Computed values

Sr3Ca (space group P63/mmc) by LDA => ΔE_mix vs. P63/mmc Sr and P63/mmc Ca 6.157 meV/atom